DFT results

MnFe4C3 (Cmcm) by r2SCAN → net magnetic moment μ 0.00 μB/atom
Yb2MoN4 (Pnma) by r2SCAN (remark: the magnetic order is undecided) → net magnetic moment μ 0.00 μB/atom
BaV2F12 (R-3m) by HSE06 → net magnetic moment μ 0.00 μB/atom
SrPtS2 (Cmcm) by r2SCAN → net magnetic moment μ 0.00 μB/atom
Pd13Te2 (P-1) by r2SCAN → net magnetic moment μ 0.00 μB/atom
MnPdPt2 (P4/mmm) by r2SCAN → net magnetic moment μ 1.19 μB/atom
In3SbS4 (R-3m) by r2SCAN+rVV10 → net magnetic moment μ 0.00 μB/atom
Mn7Ge (Imm2) by r2SCAN → net magnetic moment μ 0.00 μB/atom
CdGaAsO (P63) by r2SCAN+rVV10 → net magnetic moment μ 0.00 μB/atom
Co2Rh (Fd-3m) by r2SCAN → net magnetic moment μ 1.62 μB/atom
Ta2OsIr (P4/mmm) by PBEsol → net magnetic moment μ 0.00 μB/atom
HfCuAg2 (P4mm) by r2SCAN (remark: the magnetic order is undecided) → net magnetic moment μ 0.01 μB/atom
Mn2Fe2Ir2AlB2 (Cmmm) by r2SCAN (remark: the magnetic order is undecided) → net magnetic moment μ 1.25 μB/atom
In2GeSe2 (P3m1) by r2SCAN+rVV10 → net magnetic moment μ 0.00 μB/atom
Mg3Al3N5 (R-3m) by HSE06 → net magnetic moment μ 0.00 μB/atom
Sr7Ta4V2O21 (P1) by r2SCAN → net magnetic moment μ 0.00 μB/atom